- zinc-blende FeN (F-43m), -1.2% biaxial strain in the (001) plane: DFT (PBEsol) lowest zone-center optical phonon frequency (negative if imaginary) 662.1 cm^-1